Computed values

When AgCu2Bi (Pmmn) (on the lattice of InCu2Bi) is calculated with PBEsol, the electronic DOS in a window of about ±0.2 eV centered on the Fermi energy is 0.443 states/eV per atom.
We ran PBEsol on ordered Ag2Si0.5Ge0.5Se3 (Cm) and found that its minimum optical phonon frequency ω_min at the Γ point (imaginary modes negative) is 22.96 cm-1.